First-principles data

Ta$_{2}$Nb$_{7}$ [C2/m], under biaxial strain of +2% in the (100) plane
functional: r²SCAN
distance from Nb to its farthest first-shell neighbor: 3.354 Å
out-of-plane strain ε$_{⊥}$ for the (100) orientation: -3.193 %

Ta$_{2}$NbSi [Ama2], under biaxial strain of -0.5% in the (010) plane
functional: r²SCAN
distance from Nb to its farthest first-shell neighbor: 3.140 Å
out-of-plane strain ε$_{⊥}$ for the (010) orientation: 0.483 %

TaNb3As2P2 [Cm], -1.2% biaxial strain in the (001) plane
functional: r²SCAN
distance from Nb to its farthest first-shell neighbor: 2.635 Å
out-of-plane strain ε$_{⊥}$ for the (001) orientation: 1.055 %

NbRuIrCo [Pmmm], -0.8% biaxial strain in the (001) plane
functional: r²SCAN
distance from Nb to its farthest first-shell neighbor: 2.703 Å
out-of-plane strain ε$_{⊥}$ for the (001) orientation: 0.740 %

Hf$_{2}$NbV$_{5}$S$_{12}$ [P1], under biaxial strain of +1.2% in the (001) plane
functional: HSE06
distance from Nb to its farthest first-shell neighbor: 2.892 Å
out-of-plane strain ε$_{⊥}$ for the (001) orientation: -0.558 %

Nb$_{3}$B$_{4}$ [Immm]
functional: r²SCAN
distance from Nb to its farthest first-shell neighbor: 2.575 Å

TaNb5As2P4 [Imm2], -1% biaxial strain in the (001) plane
functional: r²SCAN
distance from Nb to its farthest first-shell neighbor: 2.615 Å
out-of-plane strain ε$_{⊥}$ for the (001) orientation: 0.906 %

PdNb$_{2}$S$_{4}$Se$_{2}$ [C2/m], under uniaxial strain of -0.5% in the [010] direction
functional: r2SCAN+D3(BJ)
distance from Nb to its farthest first-shell neighbor: 2.619 Å
avg. transverse strain ε$_{T}$: 0.083 %

R-niobia, under uniaxial strain of -2% in the [001] direction
functional: r²SCAN
distance from Nb to its farthest first-shell neighbor: 2.209 Å
avg. transverse strain ε$_{T}$: 0.350 %